Calculated properties

| Crystal | Case | Method | Remark | Fermi-contact hyperfine coupling a for silicon-29 [MHz] | Anisotropic part b of the silicon-29 hyperfine interaction (where A∥ = a + 2b) [MHz] |
|---|---|---|---|---|---|
| 4H-SiC | Ti atom occupying a Si lattice site paired with a Cl atom occupying a C lattice site, 4H polytype, charge +1, spin 1, on the quasi-cubic site of C and the quasi-cubic site of Si, about Cs symmetry, nucleus: Si with 3 C at 1.83 to 1.84 Å and 2 Si at 2.61 to 2.62 Å, 4.14 Å from the atom with the most spin | r2SCAN on HSE06 geometries | the ground state is unsure; the isotropic part lacks core polarization | -79.1 | -26.1 |
| Si | Ga on a lattice site paired with Au on a lattice site, charge +1, spin 1/2, about Cs symmetry, nucleus: Si with 3 Si at 2.34 to 2.36 Å and 1 Au at 2.42 Å, with the most spin | r2SCAN on HSE06 geometries | the isotropic part lacks core polarization | -69.4 | -26.4 |